Computed values

compound	space group	case	theory	result
B3 ZnO	-	uniaxially strained by -1.6% along [110]	DFT (r2SCAN)	strain energy Es 1.112 meV atom⁻¹; σ (uniaxial, tension positive) -1.895 GPa
orthorhombic ordered W0.5Mo0.5Si	Imm2	-	DFT (PBEsol)	density of states within about 0.2 eV of the Fermi energy 0.364 states/eV per atom; average vF 4.511 10⁵ m/s; arithmetic mean of the Voigt and Reuss shear moduli 111.7 GPa; isotropic Young's modulus in the Voigt–Reuss–Hill (VRH) scheme 287.1 GPa; ħω_p (directional average) 3.813 eV; direction-averaged ρλ 16.34 10⁻¹⁶ Ω m²